Crystal; Space group; Case; measured; Theory; Result
CdI2; R-3m, no. 166; -; "CdI2 (CdI2 type, P-3m1): density 5.679 g/cm³ (X-ray density); CdI2 (phase not stated): cohesive energy 1.77 eV per atom"; r²SCAN+rVV10; "volumetric mass density 5.65 g/cc; decomposition energy (negative if stable) -80 meV per atom; energy of cohesion 2.12 eV per atom"
monoclinic AlNbO4; C2/m; -; -; r2SCAN; ΔEf -3.10 eV per atom
Cs2CaOsH6; Fm-3m; -; -; HSE06; computed electronic band gap 2.27 eV
K2Li2SiSe4; P2/c, no. 13; -; -; r2SCAN; ΔEf -1.25 eV per atom
ilmenite CdSnO3; R-3; -; -; r2SCAN; "largest principal effective mass of holes 6.63 m_0; VB1–VB2 splitting at the VBM 0.22 eV; minimum vertical separation between the two lowest conduction bands near the CBM 4.47 eV; smallest energy separation to the next band among states near the valence band maximum 0.00 eV"
CsTaMoN4; P6_3, no. 173; temperature: 300; -; Boltzmann equation in PET-OMAD, on a structure that the potential relaxed and DFT didn't; "coherence (tunnelling) conductivity normalised to total κL at room temperature (BTE, MLIP force constants) 27 %; relative contribution of four-phonon processes to the scattering of heat-carrying modes at room temperature, from the Boltzmann transport equation with a machine-learned potential 26 %; phonon mean-free-path at a normalised accumulated thermal conductivity of 0.5 at room temperature (Peierls–Boltzmann equation, ML interatomic potential) 2.8 nm"
Re3H; P6322; -; -; r2SCAN; phonon-limited resistivity along the most conductive direction at room temperature 15.78 micro-ohm cm
ZrICl; P3m1; wavelength: 633, thickness: 10; -; PBE+D3; "CIELAB b* 10; chroma 12; integrated solar absorptance A_sol of an optically flat surface 54 %; luminous transmittance in daylight (10 nm film) 66 %; hyperbolic bandwidth 1.05 eV; reflectance difference between polarizations at 633 nm 25 points"
BaPd2P4; I4/mmm; -; -; PBEsol with the coupling to phonons; γ 5.47 mJ/(mol K²)
Ca4Bi2Te3I2; P-3m1, no. 164; -; -; optB86b-vdW; mean atomic volume 35.5 A^3/atom
K2MgPd2; P4/nmm; -; -; r2SCAN; "volumetric mass density 2.87 g/cc; decomposition energy (negative if stable) 68 meV per atom; energy of cohesion 2.61 eV per atom; electronic DOS g(EF) 0.41 per eV per atom"
Ba3(BO3)P; P6_3/mmc, no. 194; -; -; HSE06; computed lowest direct bandgap 2.52 eV
MgZn5O6; Cm, no. 8; -; -; DD-r²SCANH with spin-orbit coupling; computed electronic band gap 3.79 eV
Nowotny–Juza LiZnP; -; -; -; r2SCAN; "m*_DOS,e 0.776 m_0; lightest principal electron mass 0.206 m_0; maximum directional electron effective mass 0.206 m_0; energy of the next band above the CBM at the same k-point, relative to the CBM 2.03 eV; m*_DOS,h 1.657 m_0; hole effective mass in the lightest direction 0.366 m_0"
Li2PtIn; F-43m; -; -; phonons alone in r²SCAN, at 300 K; electronic mean free path ℓ at room temperature calculated with r²SCAN 11.3 nm
Sr3Sn2GeTe6; Pm, no. 6; -; -; rev-vdW-DF2; computed electronic band gap 0.86 eV
BeCN2; Pc, no. 7; -; -; HSE06; computed electronic band gap 3.08 eV
Na2LiBi; Fm-3m; temperature: 300; -; PET-OMAD, anharmonic (SCPH), at 300 K (on a structure that the potential relaxed and DFT didn't); mean atomic volume at room temperature by SCPH with a machine-learned force field (MLFF) 26.54 A^3/atom
GeO(SO4); C2/c, no. 15; -; -; r²SCAN+D4; ε(0) 11.9
Cs2NaScH6; Fm-3m, no. 225; -; -; r²SCAN+rVV10; computed electronic band gap 3.27 eV
YTe; P6_3/mmc, no. 194; -; -; r²SCAN+rVV10; ΔEf -1.56 eV per atom
LiAuC2; P-6m2; -; -; r2SCAN; ΔEf 0.18 eV per atom
Tl2ThSnTe4; Imma, no. 74; -; -; r²SCAN+rVV10; "volumetric mass density 7.41 g/cc; decomposition energy (negative if stable) 16 meV per atom; energy of cohesion 3.82 eV per atom"
Cs2SrHfO4; C222_1, no. 20; -; -; r2SCAN; mean atomic volume 24.7 A^3/atom
Hg(OH)F; P2_12_12_1, no. 19; -; -; r²SCAN+D4; ΔEf -1.16 eV per atom
K2PtAs2; Cmcm, no. 63; -; -; r²SCAN, of the electrons alone, at long wavelengths; "optical anisotropy Δn 0.740; RI 2.510"
Rb2TeI2Br4; I4/m; -; -; r²SCAN+rVV10; "min ω_opt(Γ) 26 cm⁻¹; highest Γ-point phonon frequency including LO–TO splitting 213 cm⁻¹"
ThC3; C2/m, no. 12; -; -; r2SCAN; magnetic moment 0.00 μB per atom
antifluorite Rh2P; -; -; density 9.13 g/cm³ (cubic); PBEsol; "volumetric mass density 9.54 g/cc; electronic DOS g(EF) 0.31 per eV per atom"
PbThI6; P-31c, no. 163; -; -; r²SCAN+rVV10; ΔEf -1.11 eV per atom
PmRu2CP; Cmcm, no. 63; -; -; PBEsol, fully quasi-harmonic; average linear CTE at room temperature from full quasi-harmonic PBEsol calculations 6.9 ×10⁻⁶ K⁻¹
Hg2HfCl6; C2/m, no. 12; -; -; r²SCAN+rVV10; magnetic moment 0.00 μB per atom